| formula | space group | case | functional | remark | result | observed |
|---|---|---|---|---|---|---|
| Pb4Sb2Te7 | R-3m, No. 166 | - | r2SCAN+rVV10 | - | ΔH_f -0.34 eV/atom | - |
| L12 ZrAl3 | Pm-3m | (221) surface | r2SCAN | - | work function 4.16 eV | ZrAl3 (phase not stated): work function 3.31 eV (1400 K, approximate) |
| Y3Cu2Al7 | R-3m, No. 166 | (11-20)-oriented surface | r2SCAN | - | work function 4.06 eV | - |
| CdZn4S5 | Cmc21 | - | r2SCAN | - | net magnetic moment μ 0.00 μB per atom | - |
| Zr3SiN | Cmcm | (010) surface | the study of adsorption in HSE06+D4 (starting from r2SCAN's structures) | - | E_ads of OH (HSE06+D4) -2.675 eV | - |
| AlB2-type TiB2 | - | - | r2SCAN | - | density 4.52 g/cm3; atomisation energy per atom 6.80 eV/atom; density of states at the Fermi energy 0.124 per eV per atom | density 4.52 g/cm³ (hexagonal, theoretical density), cohesive energy 6.53 eV per atom (hexagonal, atomization energy from thermochemical data at 298 K) |
| K2Ca2Si2O7 | C2/m, No. 12 | - | r2SCAN+rVV10 | - | compression modulus 83 GPa | - |
| Y2TlTe | Cmcm, No. 63 | - | r2SCAN+rVV10 | - | ΔH_f -1.08 eV/atom | - |
| Tl4AgBr4F | Immm, No. 71 | (010)-oriented surface | HSE06, as a correction to r2SCAN+rVV10 | about 0.5 eV more on a face of like energy; the crystal distorts in a learned potential | HSE06 depth of the valence band maximum below the vacuum level 5.65 eV; HSE06 electron affinity of the most stable surface 3.05 eV | - |
| Cs24Pr7YSb16O48 | P-3m1, No. 164 | - | r2SCAN | 4f levels left out | computed band gap 3.29 eV | - |
| Cd4MnTeSe4 | I-4, No. 82 | - | r2SCAN+rVV10 | - | density 5.48 g/cm3; signed distance to the hull of all other phases (positive above) 16 meV per atom; atomisation energy per atom 2.92 eV/atom | - |
| LaY7O12 | C2/c, No. 15 | - | r2SCAN | - | hole polaron level above the VBM 1.71 eV; self-trapping energy E_ST of a hole 0.564 eV | - |